{"formula": "Mg3ZrCu4", "sg": "No. 166", "xc": "BEEF-vdW", "N(E) within ~0.4 eV of EF [states/eV per atom]": 0.456}
{"formula": "BaLaTe2", "sg": "R-3m", "xc": "HSE12s", "remark": "doubtful", "N(E) within ~0.4 eV of EF [states/eV per atom]": 0.395}